Simulation summary

A neutral B atom on Ga's site in GaN(000-1):H (θ_H = 0.75 ML, cell area 1.05 nm²) was studied in RPBE//r2SCAN+rVV10 (remark: r2SCAN+rVV10 missed its lab check), where its E_seg(6→2), negative = favourable equals -0.84 eV and its layer-6-to-layer-4 segregation energy, negative values favour segregation equals -0.07 eV.
Within r2SCAN+rVV10, a neutral Si atom on As's site in clean (110) face of AlAs (lateral cell area of 1.36 nm²) (remark: this method missed its lab check; includes a rearrangement of the surface) is found to have an E_seg(6→2), negative = favourable of -0.24 eV.